Computed values

Ir1 Ni1 O6 Sr2 (I4/m) / DFT (r2SCAN) / volume: 12.1 Å3/atom
F3 Li1 Mg1 (R3c) / hybrid DFT (HSE06) / calculated smallest direct band-gap energy Eg,dir: 10.12 eV
Ca2 Ge3 O8 (C2/m) / hybrid DFT (HSE06) / heat of formation: -2.23 eV per atom
ZrRuTe (F-43m) / DFT-PBE / net magnetization: 0.00 μB per atom
Au2 Li1 Tm1 (Fm-3m) / DFT-PBE / heat of formation: -0.74 eV per atom
I2 In1 Tl1 (Amm2) / DD-RSH-CAM with spin-orbit coupling / calculated lowest direct band-to-band transition energy minus band gap in DD-RSH-CAM: 0.00 eV
ErRe2Si2 (Pmmn) / DFT (r2SCAN) / heat of formation: -0.28 eV per atom
F6 Nb1 Zr1 (Fm-3m) / DFT (r2SCAN) / volume: 18.6 Å3/atom
Os1 Re1 Sc1 (Cmcm) / DFT (r2SCAN) / heat of formation: -0.43 eV per atom
Au1 Ba2 Sb1 (Fm-3m) / r2SCAN+rVV10 / heat of formation: -1.10 eV per atom
elpasolite Cs2KFeF6 / r2SCAN+U (remark: the magnetic order is undecided) / largest atomic magnetic moment: 4.10 Bohr magnetons / saturation magnetic polarisation Js: 0.32 T / energy advantage of parallel spin alignment over the best alternative arrangement: 0.0 meV per magnetic atom
CoGeO3 (Fdd2) / r2SCAN+U (remark: the magnetic order is undecided) / net magnetization: 0.60 μB per atom